Calculated properties

adsorbed OH on bare Ti(0001), intact molecule, surface coverage 0.84 nm^-2 by vdW-DF2 (remark: at best metastable, as a reacted form is lower in r2SCAN+rVV10) => shortest adsorbate–surface O–Ti distance 2.15 Å
gas-phase dissociative ionization e⁻ + TiEtCl → TiEt + Cl⁺ + 2 e⁻ by PBE0-D3(BJ)//ωB97X-D3(BJ) (remark: not checked against measurements) => thermochemical threshold at 0 K 17.94 eV
Sb single atom + V_Te(top) + V_Te(bottom), same column, in free-standing 1H-MoTe2 monolayer by r²SCAN+rVV10 (remark: this method missed its lab check) => binding energy at the most stable site, relative to the free atom (positive = bound) 3.18 eV, energy at the penetration transition state, referenced to the free atom -2.94 eV, E_f at the lowest-energy site (μ_Sb = bulk Sb) -0.39 eV, E_TS for penetration vs. bulk Sb -0.15 eV, energy change from an adatom on the pristine sheet to the most stable site -2.77 eV, transition-state energy of through-layer migration, adatom on the pristine layer as reference -2.53 eV
α-cristobalite SiO2(101) with 4.9 Q³ silanols/nm², Si atom (in C2H7O2Si; bonded to O and 2 C, and to O of the surface) of the adsorbed product of the step O-SiMe2(NMe2)* + H2O2 → O-SiMe2(OOH)* + HNMe2 (earlier: SiMe2(NMe2)2 binds at O-H and loses NMe2 as HNMe2), surface coverage 0.61 nm⁻² by HSE06 ΔSCF on r²SCAN+rVV10 geometries (remark: its lab check passed, but had no case like this; the product may have lower forms) => Si 2p3/2 XPS binding energy referred to the vacuum level of the surface before adsorption and calibrated to a single measured peak 107.31 eV, ΔBE(Si 2p3/2) vs. the substrate peak -1.38 eV